DFT results

formula; symmetry; functional; modulus of rigidity [GPa]; elastic modulus (E) [GPa]; Poisson's ratio ν; density [g/cm³]; bulk modulus −V(∂P/∂V) [GPa]; universal elastic anisotropy index
GeMoPt2Si2; Pmc2_1, #26; r2SCAN; 93.5; 242; 0.30; 11.3; 198; 0.42
Nb6SbTe; Pm-3, #200; r2SCAN; 92.4; 237; 0.28; 9.14; 181; 0.18
AgO4PtRh; Imma, #74; r2SCAN; 38.9; 108; 0.39; 8.89; 166; 0.53
SrLa4ON4; I4/m; r2SCAN; 64.7; 164; 0.27; 6.43; 117; 0.03
La5SSn3; P6_3/mcm, #193; r2SCAN; 33.4; 83.9; 0.26; 6.33; 56.0; 0.24
Ag3S2Se2Ta; Cmm2, #35; r2SCAN+rVV10; 10.2; 26.9; 0.32; 5.38; 24.9; 2.2
SrCo6O11; P63/mmc; r2SCAN+U; 109; 276; 0.27; 5.94; 194; 0.08
Bi3Eu4; I-43d, #220; r2SCAN+rVV10; 25.1; 62.4; 0.24; 8.69; 40.3; 0.28